First-principles data

crystal, case, method, remark, result
BuPO3H2 adsorbed on α-cristobalite SiO2(101) with 4.9 single silanols per nm², "adsorbed without dissociation, 0.61/nm²", r2SCAN+rVV10, this method missed its lab check, adsorption energy (negative if bound) -1.40 eV
HCOOH(ads) on Cu(111), -, RPBE//rev-vdW-DF2, the same calculation in rev-vdW-DF2 missed its lab check, "adsorption energy E_ads (negative = bound) 0.11 eV; formation energy taking H2O(g), CH4(g) and H2(g) as reference states 2.25 eV"
AlHI2(ads) on Mo(110), -, rev-vdW-DF2, "this method missed its lab check; a bond is so stretched that an adsorbate may be little more than its pieces; some starts fell apart, so it may be short-lived", "adsorption energy E_ads (negative = bound) -4.20 eV; formation energy (reference species: Al(s), HI(g), H2(g)) -5.62 eV"
CF/α-Al2O3(0001) (clean surface), "adsorbed without dissociation, 0.73/nm²", ωB97M-V//r2SCAN+rVV10, "not checked against measurements; at best metastable, as a reacted form is lower in r2SCAN+rVV10", adsorption energy (negative if bound) -1.40 eV
Al(CH3CH(CH2)CH3)2(CH2CHCH2) adsorbed on Al/Ni-terminated NiAl(110), -, optB88-vdW//rev-vdW-DF2, "the same calculation in rev-vdW-DF2 missed its lab check; some starts fell apart, so it may be short-lived", "adsorption energy E_ads (negative = bound) -1.55 eV; formation energy (reference species: Al(s), CH4(g), H2(g)) 6.69 eV"
"SiH3(NiPr2) on a Si(100)-(2×1) slab whose dimers each hold one OH and one H, with all OH on the same side of the row", "adsorbed without dissociation, 0.85/nm²", r2SCAN+rVV10, not checked against measurements, adsorption energy (negative if bound) -0.71 eV
O2 adsorbed on the clean InP(110) surface, "adsorbed without dissociation, 0.68/nm²", rev-vdW-DF2//r2SCAN+rVV10, the same calculation in r2SCAN+rVV10 missed its lab check; a bond of the surface opens, adsorption energy (negative if bound) -1.36 eV
CH3 adsorbed on the clean RuAl(110) surface, "adsorbed without dissociation, 1.00/nm²", r2SCAN+rVV10, this method missed its lab check, adsorption energy (negative if bound) -2.17 eV
chd adsorbed on N/Ti-terminated TiN(100), "chd: 1,3-cyclohexadiene", RPBE//rev-vdW-DF2, the same calculation in rev-vdW-DF2 missed its lab check, adsorption energy E_ads (negative = bound) 0.51 eV; energy of formation from CH4(g) and H2(g) 7.77 eV
"EtOH adsorbed on fluorinated monoclinic HfO2(001), with 7.6 bridging F per nm²", "coverage 0.95 per nm², intact", rev-vdW-DF2//r2SCAN+rVV10, "not checked against measurements; one of several forms of this termination; the surface is metastable, as it has a lower form", adsorption energy (negative if bound) -1.40 eV
N2 adsorbed on Ru(0001), -, r2SCAN+rVV10//rev-vdW-DF2, the same calculation in rev-vdW-DF2 missed its lab check, adsorption energy E_ads (negative = bound) -0.84 eV; energy of formation from NH3(g) and H2(g) 1.15 eV
HCOOH adsorbed on bare α-MoO3(010), "coverage 0.77 per nm², intact", RPBE-D3//r2SCAN+rVV10, -, adsorption energy (negative if bound) -0.28 eV
F adatom on Ir(111) precovered with 2.9 I atoms per nm², slab area 1.03 × 10⁻¹⁴ cm² per cell, r2SCAN+rVV10//rev-vdW-DF2, the same calculation in rev-vdW-DF2 missed its lab check on clean surfaces, adsorption energy E_ads (negative = bound) -3.79 eV; adsorption energy relative to that on the clean surface (positive = destabilized) -0.28 eV
"CHF3(ads) on Si0.5Ge0.5(100)-(2×1)-H, with two H per dimer, one on each atom", "adsorbed without dissociation, 0.82/nm²", HSE06-D3//r2SCAN+rVV10, not checked against measurements; one random arrangement of the alloy, adsorption energy (negative if bound) -0.18 eV
SiH2Cl2 on β-Si3N4(0001) with surface coverages of 6.0 OH/nm² and 6.0 NH/nm², "adsorbed without dissociation, 0.67/nm²", RPBE-D3//r2SCAN+rVV10, "not checked against measurements; the surface is metastable, as it has a lower form", adsorption energy (negative if bound) -0.38 eV
Si-terminated MoSi2(10-11) slab (hexagonal bulk structure) with SiI3N(CH3)2 adsorbed, -, r2SCAN+rVV10//rev-vdW-DF2, the same calculation in rev-vdW-DF2 missed its lab check, "adsorption energy E_ads (negative = bound) -0.86 eV; ΔEf (references: CH4(g), NH3(g), SiH4(g), HI(g), H2(g)) -1.39 eV"